CdZn₃O₄ in Cm (+2% strain along [100], no Poisson relaxation) was studied in RPBE, where its me* equals 0.09 m_0. Within r2SCAN, Sc2GeSiO7 in Cm is found to have a me* of 2.17 m_0. Within GLLB-SC, GeSiO₄ in Cmmm (uniaxial [100] strain of +3%) is found to have a me* of 0.39 m_0. Within PBE, KH2PO3S in Cm (+3% biaxial strain in the (100) plane, other dimensions held) is found to have a me* of 0.46 m_0.